low-cristobalite SiO2(101) with 4.9 single silanol groups per square nanometre, reaction O-SiPh(OMe)2* + H2O + H2O → O-SiPh(OH)(OMe)* + MeOH + H2O (co-reactant's ligand exchange; following O-H* + SiPh(OMe)3 → O-SiPh(OMe)2* + MeOH; the grafted Si is bonded to one O of the surface), surface cell area 1.63 nm²; RPBE//r2SCAN+rVV10 (remark: r2SCAN+rVV10 missed its lab check on barriers; a higher saddle may lie on the way); activation barrier (largest rise from a minimum to a saddle): 1.48 eV; transition-state energy (relative to the separated reactants): 0.87 eV; reverse barrier (largest rise from a minimum to a saddle): 1.02 eV